First-principles data

[GAM] Mg₆SSe₅ in #12 (remark: without LO-TO splitting): highest optical phonon frequency at Γ = 310 cm-1
[MACE-MPA-0 (machine-learned potential)] Ta₂MoMn in #123 (remark: without LO-TO splitting): highest optical phonon frequency at Γ = 259 cm-1
[PET-OMat-S (machine-learned potential)] AgSn2Bi in Cmcm (remark: without LO-TO splitting): highest optical phonon frequency at Γ = 111 cm-1
[MACE-MPA-0 (machine-learned potential)] CdHg4Se2Te3 in I-4m2 (remark: without LO-TO splitting): highest optical phonon frequency at Γ = 156 cm-1
[PET-OMAD-S (machine-learned potential)] ordered Ta₁.₅Nb₁.₅Pt in #155 (remark: without LO-TO splitting): highest optical phonon frequency at Γ = 273 cm-1
[SevenNet-l3i5 (machine-learned potential)] Sc2ZrO in P63/mmc (remark: doubtful: it relaxed to a cell whose proportions differ from the given one's by over 8%; without LO-TO splitting): highest optical phonon frequency at Γ = 564 cm-1
[MACE-MPA-0 (machine-learned potential)] SrCuZnGe₂ in #129 (remark: without LO-TO splitting): highest optical phonon frequency at Γ = 180 cm-1
[GGA-PBEsol] ScNb₂Si₂ in #127 (remark: without LO-TO splitting): highest optical phonon frequency at Γ = 459 cm-1